Computed values

| Formula | Case | Theory | Remark | Excess energy per surface area (mean of both faces, relative to the crystal and free H2O at 0 K) [J/m²] | Energy relative to the bulk monoclinic (P21/c) phase and free H2O at 0 K [meV per cation] | Energy change from the bare film (per pair of charges put on the faces, taking up H2O, negative if favorable) [eV] |
|---|---|---|---|---|---|---|
| vacuum-separated ZrO2 (111) slab containing 5 cation planes and constructed from the non-centrosymmetric orthorhombic structure (space group Pca2_1) | polar axis along c, 1×2 cell, OH⁻ added to the positive face and H⁺ to the negative face, 3 of each per 92 Å² cell | one-shot HSE06 on r²SCAN+rVV10 orbitals and geometries | not checked against measurements; includes the effect of the field from its faces' net charge | 0.851 | 305.3 | -1.503 |